DFT results

When orthorhombic ZrTi₃Ta₄Si₄ [Amm2, orthorhombic] is calculated with optB86b-vdW (remark: doubtful: it includes the strain energy of another functional's geometry), the ΔE_mix vs. I4/mmm ZrTaSi and I4/mmm TiTaSi is 14.24 meV atom⁻¹.